r²SCAN predicts that galena (PbS) (#225) has a lattice constant a of 5.979 Å, a density of 7.435 g/cm³, a mean distance to the nearest neighbour of 2.990 Å and a mean distance from Pb to its 6 nearest neighbours of 2.990 Å. In the lab, it shows a = 5.936 Å (halite, 298 K) and a density of 7500 kg/m³ (cubic, 299 K). PBEsol gives the point defect I(S) in ZnGeCS (#24) (1/8 substitution) a substitution energy of 2.16 eV.